Simulation summary

Be1 Ge1 N2 in Pna2$_{1}$, No. 33, C replacing N, at (0.09, 0.63, 0.39), Wyckoff 4a / hybrid DFT (HSE06) / (1+/0) CTL above the VBM 0.02 eV / donor ionization energy (1+/0) 5.01 eV / acceptor ionization energy (0/1−) 1.42 eV / (0/1−) CTL below the CBM 3.61 eV